1. pristine (110) surface of rutile TiO<sub>2</sub>, ordered monolayer of C6H6O (R-OH → RO* + H*, R = phenyl, H* on a surface anion), packing density 2.61 molecules/nm², 1 per supercell: optB88-vdW on rev-vdW-DF2 geometries (remark: not checked against measurements; sensitive to the slab's thickness) average reaction energy per adsorbate (uncoated surface and gas as reference, negative = favourable) -1.68 eV
2. hydroxylated α-Al2O3(0001), with 15.3 bridging OH per nm², ordered monolayer of the aminosilane C16H34F3NSi (O-H* + R-SiMe2(NMe2) → O-SiMe2R* + HNMe2, R = 12,12,12-trifluorododecyl), 3.41 molecules per nm², 2 per cell: rev-vdW-DF2 (remark: not checked against measurements) average reaction energy per adsorbate (uncoated surface and gas as reference, negative = favourable) -0.22 eV, grafting energy per unit area from the vapour onto the ungrafted surface (negative = favourable) -0.8 eV/nm²
3. bare TiN(100), ordered monolayer of the carboxylic acid C12H22O2 (R-COOH → RCOO* + ½ H2, R = undec-10-enyl), 4.48 molecules per nm², 2 per cell: r²SCAN+rVV10 on rev-vdW-DF2 geometries (remark: not checked against measurements) average reaction energy per adsorbate (uncoated surface and gas as reference, negative = favourable) -3.40 eV, work function of the unfunctionalized surface 2.78 eV
4. bare Ir(111), ordered monolayer of the thiol C6HF5S (R-SH → RS* + ½ H2, R = pentafluorophenyl), 3.14 molecules per nm², 2 per cell: rev-vdW-DF2 (remark: not checked against measurements; a thicker slab probably binds a little more strongly; a ring has leant over, and binds through its carbons) average reaction energy per adsorbate (uncoated surface and gas as reference, negative = favourable) -1.95 eV, grafting energy per unit area from the vapour onto the ungrafted surface (negative = favourable) -6.1 eV/nm²
5. pristine (110) surface of rutile SnO<sub>2</sub>, ordered monolayer of the phosphonic acid C11H25O4P (R-PO(OH)2 → RPO3H* + H*, R = 11-hydroxyundecyl, H* on a surface anion), packing density 2.33 molecules/nm², 1 per supercell: BEEF-vdW on rev-vdW-DF2 geometries (remark: not checked against measurements; sensitive to the slab's thickness; protons moved, so the layer isn't quite the equation's product) average reaction energy per adsorbate (uncoated surface and gas as reference, negative = favourable) -3.85 eV
6. bare Pt(111), ordered monolayer of the carboxylic acid C13H10O2 (R-COOH → RCOO* + ½ H2, R = biphenyl-4-yl), 4.28 molecules per nm², 2 per cell: r²SCAN+rVV10 on rev-vdW-DF2 geometries (remark: not checked against measurements) average reaction energy per adsorbate (uncoated surface and gas as reference, negative = favourable) -1.06 eV, work function of the unfunctionalized surface 5.83 eV
7. bare wurtzite ZnO(10-10), ordered monolayer of the thiol C6HF5S (R-SH → RS* + H*, R = pentafluorophenyl, H* on a surface anion), 2.98 molecules per nm², 1 per cell: optB88-vdW on rev-vdW-DF2 geometries (remark: not checked against measurements) average reaction energy per adsorbate (uncoated surface and gas as reference, negative = favourable) -2.49 eV
8. pristine (0001) facet of Ru, ordered monolayer of the alcohol C10H5F17O (R-OH → RO* + ½ H2, R = 1H,1H,2H,2H-perfluorodecyl), packing density 3.17 molecules/nm², 2 per supercell: rev-vdW-DF2 (remark: not checked against measurements) average reaction energy per adsorbate (uncoated surface and gas as reference, negative = favourable) -1.41 eV, grafting energy per unit area from the vapour onto the ungrafted surface (negative = favourable) -4.5 eV/nm², work function of the unfunctionalized surface 5.35 eV